* HCOOH* → COOH* + H* on Mo(321) precovered with 3.6 N(CH3)2/nm², slab area 1.11 × 10⁻¹⁴ cm² per cell: RPBE//rev-vdW-DF2 activation barrier from the adsorbed reactant 0.07 eV, reverse activation barrier from the separately adsorbed products 1.03 eV, energy of the transition state less that on the clean surface, both relative to the gas 0.57 eV
* reaction Hf(NH3)(Cp)* → Hf(NH2)(Cp)* + H* on Hf/N-terminated HfN(100): r2SCAN+rVV10//rev-vdW-DF2 (remark: the same calculation in rev-vdW-DF2 missed its lab check; the barrier may be too low, as DFT didn't follow the whole path) activation barrier from the adsorbed reactant 0.21 eV
* the reaction Ru(C6H6)(tmm)* → Ru(C6H6)* + tmm* on Ru(0001) precovered with 7.5 NH per nm², 1.59 nm² cell, tmm: trimethylenemethane: r2SCAN+rVV10//rev-vdW-DF2 (remark: the same calculation in rev-vdW-DF2 missed its lab check on clean surfaces' barriers; the layer has a lower arrangement that the search missed; the barrier may be too high, as the path starts above the reactants' lowest state) activation barrier from the adsorbed reactant 2.15 eV, energy of the transition state relative to the gas-phase reactant 0.82 eV
* the reaction Rh(acac)(CO)2* → Rh(CH3C(O)CHC(CH2)O)(CO)2* + H* on Rh(111) precovered with 7.6 CO per nm², 1.57 nm² cell, acac: acetylacetonate: rev-vdW-DF2 (remark: this method missed its lab check on clean surfaces' barriers; the barrier may be far too high, as the path may not begin at the reactant's lowest pose) activation barrier from the adsorbed reactant 0.95 eV, energy of the transition state relative to the gas-phase reactant -1.43 eV, energy of the transition state less that on the clean surface, both relative to the gas 1.49 eV
* reaction Cu(hfac)(cod)* → Cu(CF3C(O)CC(CF3)O)(cod)* + H* on Al/Cu-terminated θ-CuAl2(101), cod: 1,5-cyclooctadiene, hfac: hexafluoroacetylacetonate: rev-vdW-DF2 (remark: this method missed its lab check; the surface itself rearranges; the barrier may be too low, as DFT didn't follow the whole path; a much lower path may exist; it probably has a faster way to split) activation barrier from the adsorbed reactant 1.94 eV, energy of the transition state relative to the gas-phase reactant -0.48 eV
* reaction Al(CH3CH(CH2)CH3)2(hfac)* → Al(CH3CH(CH2)CH3)(hfac)* + CH3CH(CH2)CH3* on Al/Cu-terminated η2-CuAl(001) (axes b < c < a), hfac: hexafluoroacetylacetonate: rev-vdW-DF2 (remark: this method missed its lab check; an earlier saddle may be higher) activation barrier from the adsorbed reactant 0.13 eV, energy of the transition state relative to the gas-phase reactant -2.89 eV
* CH3Br* → CH3* + Br* on Si-terminated ZrSi2(021) (c < a < b): optB88-vdW//rev-vdW-DF2 (remark: the same calculation in rev-vdW-DF2 missed its lab check) activation barrier from the adsorbed reactant 0.69 eV, energy of the transition state relative to the gas-phase reactant 0.08 eV
* CH3CHCH2* → CH2CHCH2* + H* on the Ni-terminated δ-Ni2Si(100) surface (b < a < c setting) with 13.4 Si/nm² preadsorbed, slab area 1.05 × 10⁻¹⁴ cm² per cell: optB88-vdW//rev-vdW-DF2 (remark: the same calculation in rev-vdW-DF2 missed its lab check on clean surfaces' barriers; the surface itself rearranges; the barrier may be too high, as the path starts above the reactants' lowest state) activation barrier from the adsorbed reactant 1.52 eV, reverse activation barrier from the separately adsorbed products 1.43 eV
* SiCl2CH3* fragmentation step giving CH3* + SiCl2* on an W(110) slab: r2SCAN+rVV10//rev-vdW-DF2 (remark: the same calculation in rev-vdW-DF2 missed its lab check; only an estimate, as no saddle converged; further bonds break past the saddle) activation barrier from the adsorbed reactant 1.06 eV
* reaction Ta((CH3)3CN)* → Ta* + (CH3)3CN* on Al-terminated Al3Ta(110) precovered with 17.2 Al per nm², slab area 1.4 × 10⁻¹⁴ cm² per cell: r2SCAN+rVV10//rev-vdW-DF2 (remark: the same calculation in rev-vdW-DF2 missed its lab check on clean surfaces' barriers; the surface itself rearranges; the layer rearranges into a higher form than its reference, and a lower one may exist; an adsorbed state may be short-lived; the barrier may be far too high, as the path may not begin at the reactant's lowest pose; a lower path, on which other bonds change too, may exist; only an estimate, as no saddle converged) activation barrier from the adsorbed reactant 2.30 eV
* decomposition of SiH3CH3* into SiH2CH3* and H* over Si-terminated C54 TiSi2(111) with CH3CH(CH3)O preadsorbed at 4.4 × 10¹⁴ cm⁻², slab area 1.36 × 10⁻¹⁴ cm² per cell: rev-vdW-DF2 (remark: this method missed its lab check on clean surfaces' barriers; the surface itself rearranges; the layer rearranges into a lower form than its reference; an adsorbed state may be short-lived; the layer has a lower arrangement that the search missed; the saddle has no imaginary mode on a rigid slab; counts from the reactant's rearranged layer; the top may be too high, as its layer is in a higher form than the reactant's; the search may have missed a lower arrangement of the layer; a reactant or product has no intact minimum) activation barrier from the adsorbed reactant 1.24 eV
* CH3CH2I(ads) → CH3CHI(ads) + H(ads) on MeCp-covered Ir(111) (1.9 MeCp/nm²), slab area 1.61 × 10⁻¹⁴ cm² per cell: RPBE//rev-vdW-DF2 (remark: the barrier may be too high, as the path starts above the reactants' lowest state; the reactant is unbound in this method, so this means little) activation barrier from the adsorbed reactant 1.41 eV
* reaction AlH3(N(CH3)3)* → AlH2(N(CH3)3)* + H* on Al-terminated γ-TiAl(110) precovered with 3.7 N(CH3)2 per nm², slab area 1.37 × 10⁻¹⁴ cm² per cell: RPBE//rev-vdW-DF2 (remark: the layer rearranges into a higher form than its reference, and a lower one may exist; an adsorbed state may be short-lived; the reactant is unbound in this method, so this means little) activation barrier from the adsorbed reactant 0.04 eV
* reaction AlClI3* → AlI3* + Cl* on Al-terminated D023-ZrAl3(110): optB88-vdW//rev-vdW-DF2 (remark: the same calculation in rev-vdW-DF2 missed its lab check; an earlier saddle may be higher) activation barrier from the adsorbed reactant 0.69 eV
* dissociation step *CHCHCCC → *C2H2 + *CCC on the (110) facet of CoSi2 terminated by both Co and Si: rev-vdW-DF2 (remark: this method missed its lab check; a much lower path may exist) activation barrier from the adsorbed reactant 2.05 eV
* reaction Al(iPr-amd)I* → Al(iPr-amd)* + I* on Al-terminated Ni2Al3(10-11), iPr-amd: N,N'-diisopropylacetamidinate: RPBE//rev-vdW-DF2 (remark: the top lies below the separated reactants or products) activation barrier from the adsorbed reactant -0.31 eV
* surface reaction Si2Cl6(a) → SiCl2SiCl3(a) + Cl(a) on the Si termination of TaSi2(10-12) in the presence of 11.8 preadsorbed Si atoms per nm², slab area 1.53 × 10⁻¹⁴ cm² per cell: rev-vdW-DF2 (remark: this method missed its lab check on clean surfaces' barriers) activation barrier from the adsorbed reactant 0.64 eV, energy of the transition state relative to the gas-phase reactant -0.04 eV, energy of the transition state less that on the clean surface, both relative to the gas 0.17 eV
* dissociation of adsorbed SiH3N(CH3)2 into adsorbed N(CH3)2 and SiH3 on the Co/Si-terminated CoSi(100) surface bearing 1.9 cyclopentadienyl (Cp) per nm², slab area 1.56 × 10⁻¹⁴ cm² per cell: RPBE//rev-vdW-DF2 (remark: it may split as it lands) activation barrier from the adsorbed reactant 1.05 eV
* reaction H2* → 2 H* on Si-terminated PtSi(011) (axes b < a < c) precovered with 12.7 Pt per nm², slab area 1.58 × 10⁻¹⁴ cm² per cell: RPBE//rev-vdW-DF2 (remark: the surface itself rearranges; the layer rearranges into a lower form than its reference; it may split as it lands; the layer has a lower arrangement that the search missed; counts from the reactant's rearranged layer; the layer is metastable) activation barrier from the adsorbed reactant 0.03 eV
* the reaction Ti(N(CH3)2)Cl* → TiCl* + N(CH3)2* on Si/Ti-terminated Ti5Si3(0001): RPBE//rev-vdW-DF2 (remark: the program warned about an electronic state) activation barrier from the adsorbed reactant 0.53 eV
* the reaction CH3NC(CH3)N* → CH3CNCH3* + N* on Ni/Si-terminated NiSi(010) (axes b < a < c): r2SCAN+rVV10//rev-vdW-DF2 (remark: the same calculation in rev-vdW-DF2 missed its lab check) activation barrier from the adsorbed reactant 1.01 eV
* CH3C(CH2)2NH2* → CH3C(CH)(CH2)NH2* + H* on Pt(111): RPBE//rev-vdW-DF2 activation barrier from the adsorbed reactant 1.41 eV
* decomposition of surface-bound SiH2I2 to surface-bound SiHI2 and H on Si-terminated IrSi(011) (b < a < c) bearing an Ir precoverage of 19.1 per nm², slab area 1.57 × 10⁻¹⁴ cm² per cell: r2SCAN+rVV10//rev-vdW-DF2 (remark: the same calculation in rev-vdW-DF2 missed its lab check on clean surfaces' barriers; it may split as it lands; the saddle has no imaginary mode on a rigid slab; the surface itself rearranges) activation barrier from the adsorbed reactant 0.29 eV
* dissociation step *CH3NH2 → *CH3 + *NH2 on the (110) facet of RuAl terminated by both Al and Ru: r2SCAN+rVV10//rev-vdW-DF2 (remark: the same calculation in rev-vdW-DF2 missed its lab check; the slab's lower magnetic state isn't used) activation barrier from the adsorbed reactant 2.13 eV, energy of the transition state relative to the gas-phase reactant 0.77 eV